Task: estimate the PBEsol+DMFT result for Fe3Ga (#71) (+2% uniaxial strain along [010]).
Answer: largest paramagnetic-state d-shell local moment at long times 1.825 Bohr magnetons and maximum instantaneous local moment of a d shell 2.360 Bohr magnetons

Q: What does LDA give for FeMn3Al4 (#123) (remark: doubtful: it includes the strain energy of another functional's geometry)?
A: The heat of formation is -0.18 eV atom⁻¹.

Q: What does HSE06 give for MgCdPd3Si (#160) (+1.6% uniaxial strain along [1-100])?
A: The near-Fermi-level density of states (DOS, window half-width ≈ 0.2 eV) is 0.154 states/eV per atom, the E_strained − E_unstrained is 1.830 meV atom⁻¹ and the stress along the uniaxial loading direction (positive for tension) is 2.264 GPa.

Task: estimate the PBEsol result for Ta3NbAs4S4 (Pm).
Answer: volume 17.4 Å^3/atom

Q: What does vdW-DF-cx give for MgIr3 (Imm2) (-1.5% biaxial strain in the (001) plane)?
A: The near-Fermi-level density of states (DOS, window half-width ≈ 0.2 eV) is 0.464 states/eV per atom, the average Fermi velocity is 5.622 10⁵ m/s, the E_strained − E_unstrained is 10.73 meV atom⁻¹ and the mean in-plane stress (negative in compression) is -8.161 GPa.

Q: What does r2SCAN give for ZrNb2CN2 (Imm2)?
A: The heat of formation is -1.25 eV atom⁻¹.

Q: What does PBEsol give for Ca4BiTe2Br (#139) (at 1.5 GPa) (remark: without LO-TO splitting)?
A: The highest phonon wavenumber at q = 0 (without LO–TO splitting) is 194 cm^-1.

Task: estimate the HSE06 result for W2O2I7Br (P1) (remark: doubtful: it includes the strain energy of another functional's geometry).
Answer: mixing enthalpy with respect to I4 WOBr4 and I4 WOI4 -0.167 meV atom⁻¹

Task: estimate the r²SCAN+rVV10 result for Au5SiP (#123).
Answer: near-Fermi-level density of states (DOS, window half-width ≈ 0.2 eV) 0.296 states/eV per atom

Task: estimate the PBEsol result for NiAg3 (P4/mmm).
Answer: bulk modulus K 138 GPa

Q: What does PBEsol give for TiNi2Ge (#194)?
A: The elastic modulus C33 is 315.8 GPa, the elastic modulus C44 is 75.03 GPa, the Hill-averaged Poisson ratio is 0.299, the longitudinal sound speed in the polycrystalline material is 6.280 km/s, the polycrystalline shear wave velocity is 3.364 km/s and the Debye temperature (elastic) is 478.7 K.

Q: What does HSE06+BSE give for zinc-blende BeS (#216) (-2% uniaxial strain along [110])?
A: The ground-state direct-exciton binding energy is 0.301 eV and the n at 589 nm including e–h interaction is 2.502.